Task: estimate the transition-state theory on optB88-vdW//r²SCAN+rVV10 result for the reaction O-H* + MoOF4 → O-MoOF3* + HF on methyl-functionalized amorphous SiO₂ (model of SiOCH) with 2.8 Si-CH₃/nm² and 1.4 OH/nm² (1.45 nm² cell, gas at 10 Pa) (remark: r2SCAN+rVV10 missed its lab check on sticking probabilities; one patch of a glass that a learned potential made; the slab may have a lower form).
Answer: log10 of the net rate per site in s⁻¹, ignoring competing reactions (150 °C) 0.4, log10 of the net rate per site in s⁻¹, ignoring competing reactions (250 °C) 0.2, log10 of the net rate per site in s⁻¹, ignoring competing reactions (350 °C) 0.0 and log10 of the net rate per site in s⁻¹, ignoring competing reactions (450 °C) 0.0

Task: estimate the r²SCAN+rVV10//rev-vdW-DF2 result for the splitting of surface-bound SiBr₂N(CH₃)₂ into surface-bound N(CH₃)₂ and SiBr₂ on the Si-terminated (210) face of TiSi (b shortest, a longest) (remark: the same calculation in rev-vdW-DF2 missed its lab check).
Answer: activation barrier from the adsorbed reactant 0.88 eV